| Crystal | Space group | System | Functional | Remark | Result |
|---|---|---|---|---|---|
| orthorhombic C1 Mo2 | #60 | diffusion of interstitial Pt, setting with a shortest and b longest | DFT (r2SCAN) | - | q_Bader(Pt) at the transition state -0.68 e; μ(Pt) at the transition state 0 Bohr magnetons; relaxation volume at the saddle point 17.5 Å3; d_min(Pt-C) at the TS 2.27 Å; d_min(Pt-Mo) at the TS 2.38 Å |
| clean Pt(111) | - | surface Pt atom (bonded to 9 Pt, and to F of the adsorbate; level with the adsorbate-free surface's top heavy atom) beside the adsorbed product of the step MoF6 → MoF5* + F*, 0.94 nm⁻² coverage | r2SCAN on r2SCAN+rVV10 geometries | the program warned about the relaxation's electronic state; the product may have lower forms | ground-state Bader charge of Pt 0.30 e; Bader charge on Pt in the core-hole state, including the charge of the hole 0.28 e |
| Pt atom occupying an Ru site in amorphous Ru46W28N26 | - | mean across local environments, one per site | DFT (r2SCAN) | a learned potential made the glass | QB(Pt) -0.54 e; Bader volume of Pt 16.9 Å3; Pt magnetic moment 0 Bohr magnetons; nearest-neighbour distance from Pt 2.17 Å |
| Pt atom occupying an Ti site in amorphous Ti38B25N37 | - | mean across local environments, one per site | DFT (r2SCAN) | a learned potential made the glass | QB(Pt) -0.36 e; Bader volume of Pt 19.9 Å3; Pt magnetic moment 0 Bohr magnetons; nearest-neighbour distance from Pt 2.07 Å |